Calculated properties

formula; space group; case; theory; remark; result
monoclinic Ga2O3 (gallia); #12; (100)-oriented surface, β-gallia-type structure, axes b < c < a, β = 104°, 17.9 Å slab, relaxed in the 1×1 cell, cut between atomic planes 1.83 Å apart, with O outermost on both sides, for the outermost O atom; r2SCAN; -; "vertical shift from the bulk lattice site (positive towards the vacuum) -0.01 Å; lateral displacement relative to the bulk-terminated position 0.08 Å; Bader effective charge Q -1.28 e; closest O-Ga contact 1.87 Å"
NiSi2 (nickel disilicide); -; open step edge parallel to [11-2] between (111) terraces, fluorite structure, unreconstructed, terrace ending in a whole Si-Ni-Si layer, one layer high, from the vicinal (021) surface with terraces 3.8 Å wide, third lowest-energy edge termination in PBEsol at midway chemical potentials, whose least coordinated atom is Si with 4 neighbours, stoichiometric, for the Si atom with 4 neighbours within 2.80 Å; PBEsol; -; "outward displacement from the bulk position normal to the vicinal surface -0.26 Å; average bond length change relative to bulk -3.6 %"
RuAl; Pm-3m; step along [010] on the Al-ended (100) surface, unreconstructed, one layer high, from the vicinal (501) surface with terraces 14.9 Å wide, second lowest-energy edge termination in PBEsol at midway chemical potentials, whose least coordinated atom is Al with 8 neighbours, with 0.5 fewer Al atoms per period than the crystal and its terraces would have, for the Al atom with 11 neighbours within 3.09 Å; PBEsol; -; "outward displacement from the bulk position normal to the vicinal surface -0.03 Å; average bond length change relative to bulk -0.9 %"
cubic W (wolfram); #229; step edge parallel to [001] between (110) terraces, unreconstructed, one layer high, from the vicinal (750) surface with terraces 13.4 Å wide, for the W atom with 11 neighbours within 3.28 Å; PBEsol; -; "outward displacement from the bulk position normal to the vicinal surface 0.00 Å; average bond length change relative to bulk -0.2 %; ε_d − E_F (occupied states only) -2.40 eV"
cubic SrTiO3 (strontium titanium oxide); #221; (100)-oriented surface, cubic perovskite structure, 15.6 Å slab, relaxed in the 1×1 cell, cut between atomic planes 1.95 Å apart, with Sr and O outermost on one side and Ti and O on the other, on the side cut with Sr and O outermost, for the outermost O atom; r2SCAN; "in r2SCAN the structure is unstable, or nearly so, even before it's strained; may depend on the slab's thickness"; "vertical shift from the bulk lattice site (positive towards the vacuum) 0.00 Å; lateral displacement relative to the bulk-terminated position 0.00 Å; Bader effective charge Q -1.38 e; closest O-Ti contact 1.895 Å"
cubic RhAl (rhodium aluminide); #221; (111)-oriented surface, 15.5 Å slab, relaxed in the 1×1 cell, cut between atomic planes 0.86 Å apart, with Al outermost on one side and Rh on the other, on the side cut with Al outermost, for the Al atom 1.49 Å below the outermost atom; r2SCAN; -; "vertical shift from the bulk lattice site (positive towards the vacuum) 0.13 Å; lateral displacement relative to the bulk-terminated position 0.00 Å; Bader effective charge Q 1.93 e; closest Al-Rh contact 2.512 Å"
hexagonal SiC (carborundum); #186; (0001)-oriented surface, 4H polytype, 20.1 Å slab, relaxed in the 1×1 cell, cut between atomic planes 1.89 Å apart, with Si outermost on one side and C on the other, on the side cut with C outermost, for the outermost C atom; r2SCAN; may depend on the slab's thickness; "vertical shift from the bulk lattice site (positive towards the vacuum) -0.16 Å; lateral displacement relative to the bulk-terminated position 0.00 Å; Bader effective charge Q -2.21 e; closest C-Si contact 1.826 Å; on-site magnetic moment m 0.43 μB"
Be; P63/mmc; (01-12) surface, 15.8 Å slab, relaxed in the 1×1 cell, cut between atomic planes 0.44 Å apart, for the Be atom 0.75 Å below the outermost atom; r2SCAN; -; "vertical shift from the bulk lattice site (positive towards the vacuum) 0.06 Å; lateral displacement relative to the bulk-terminated position 0.09 Å; closest Be–Be separation 2.129 Å"